First-principles data

Crystal & Symmetry & Method & Mean atomic volume [Å3/atom] \\
\hline
Y2NiIr & P21/m & r2SCAN meta-GGA & 20.8 \\
monoclinic Ba2SnO3 & P21/c & r2SCAN meta-GGA & 21.2 \\
rhombohedral NaAtF6 & R-3 & r2SCAN meta-GGA & 16.4 \\
orthorhombic RuVO5 & Pbcm & r2SCAN+rVV10 & 10.3 \\